Calculated properties

rev-vdW-DF2 gives the band of the Mg-O stretch of OH2 bonded to Mg (one mode per cell) at the reacting site before the step Mg-O-H* + HfCl4 → Mg-O-HfCl3* + HCl (earlier: MgCp2 binds at O-H and loses Cp as CpH, then H2O replaces the grafted group's Cp with OH, releasing CpH) on (101)-oriented alpha-cristobalite SiO₂ with 4.9 Q3 Si-OH surface sites per nm² (lateral cell size 1.6 nm²) (remark: not checked against measurements; other bonds also changed, which the equation doesn't show; less sure, as it couples to atoms that were held) an out-of-plane IR intensity per cell of 24 km/mol.